Computed values

* CsTa(PO₄)₂ [P3̄, trigonal]: r²SCAN+rVV10 incompressibility 25 GPa
* Sc5S7 [P-1]: r²SCAN incompressibility 70 GPa
* K2V3O8 [P4bm]: r²SCAN+U incompressibility 42 GPa
* NbW₄ [C2/m, monoclinic]: r²SCAN+rVV10 incompressibility 295 GPa